First-principles data

[GGA-PBEsol] SnZnPSb (No. 24), C incorporated on the P sublattice, sublattice concentration 1/8: substitution energy E_sub = 2.8 eV
[GGA-PBEsol] Mn3Sn2 (R-3m) (remark: not the ground state): B0 = 119 GPa
[GGA-PBEsol] ThAsS (No. 129), (101) face, 3.6 Å thin film: γ_surf = 1.0 J m⁻²
[r²SCAN] AlCo2W (No. 123), (110) face, 7.6 Å thin film: average distance from each atom to its closest neighbor = 2.443 Å, film thickness (nucleus to nucleus) = 6.163 Å, shortest interatomic distance = 2.389 Å
[GGA-PBEsol] CrNb4Si3 (No. 140), (101) face, 8.8 Å thin film: vacuum work function = 4.2 eV
[rVV10] SnClBr (No. 62), neutral Sn monovacancy, 24-atom simulation cell, with respect to the elemental phases: E_f = 3.1 eV
[GGA-PBEsol] Ni3Pd (No. 123), (110) face, 3.6 Å thin film: net spin moment = 0.6 μB/atom
[HSE] InAgBa4 (No. 123), Pb incorporated on the Ag sublattice, sublattice concentration 1/4: substitution energy E_sub = -1.5 eV
[r²SCAN] Na5HCl4 (R-3m), (11-20) surface, 5.8 Å film: γ_surf = 0.4 J m⁻²
[r2SCAN+SOC] Pt2IrS6 (No. 12): electronic DOS in a window of about ±0.2 eV centered on the Fermi energy = 0.420 states/eV per atom
[HSE] Rh3Ta (No. 194), (0001) face, 6.6 Å thin film (remark: doubtful: it includes the strain energy of another functional's geometry): γ_surf = 2.7 J m⁻²
[r²SCAN] CsPdCl3 (Ibam), (010) surface, 13.6 Å film: ionization potential = 5.7 eV